Simulation summary

1. ordered Si₀.₅Ge₀.₅ (112̄0) surface (P6̄m2), 5.9 Å film, hydrogen-capped: PET-MAD-S 1.6 (machine-learned potential) surface formation energy with respect to the bulk and H₂ molecules 0.340 J/m^2
2. BiLi₄Nb₂O₁₂Ta (R3): SevenNet-0 (machine-learned potential) V/N 11.3 Å³ per atom
3. CsCl-type FeTi, neutral Ti vacancy, 32-atom cell: DFT (PBEsol) density of states N(E) averaged over approximately EF ± 0.4 eV 0.508 states/eV per atom
4. chromium gallium carbide MAX phase: DFT (PBEsol) density of states N(E) averaged over approximately EF ± 0.4 eV 0.896 states/eV per atom
5. Cs2TiGe3O9 (P63/m): hybrid DFT (HSE06) calculated largest eigenvalue gap in the neighborhood of the Fermi level 4.647 eV, calculated HOMO-LUMO gap 4.647 eV
6. Au₇Cs₃RbSn₂ (R3m): DFT (r2SCAN) formation energy from the elements -0.42 eV/atom
7. NbS₂ (niobium(IV) sulfide) (I4₁/amd): DFT (PBEsol) lattice parameter a 4.814 angstrom, unit-cell parameter c 9.543 angstrom, mass density 4.716 g cm⁻³, mean distance to the closest neighbouring atom 2.410 angstrom, minimum atomic pair distance r_min 2.410 angstrom; vs experiment: NbS2 (phase not stated): density 4.4 g/cm³
8. rutile CrO2 (P42/mnm), (100) surface, 11.0 Å film: DFT (PBE) work function Φ 5.90 eV
9. ordered Zr₀.₅Ti₀.₅Si (100) surface (P2₁/m), 5.1 Å film: DFT (PBE) (remark: doubtful: it includes the strain energy of another functional's geometry) surface energy per unit area 1.79 J/m^2
10. AlIn₂N₄Sc (010) surface (Cm), 5.1 Å film: DFT (r2SCAN) mean distance to the closest neighbouring atom 1.955 angstrom, geometric slab thickness excluding atomic radii 3.611 angstrom, minimum atomic pair distance r_min 1.800 angstrom
11. ScInGaAlN4 (Pm): DFT (PBE) mass density 4.954 g cm⁻³, mean distance to the closest neighbouring atom 1.976 angstrom, lattice parameter a 5.302 angstrom, lattice parameter b 3.344 angstrom, unit-cell parameter c 5.909 angstrom, lattice angle β of the conventional cell 90.35 degrees
12. HfTa2C3 (P-3m1): SevenNet-0 (machine-learned potential) B0 293 GPa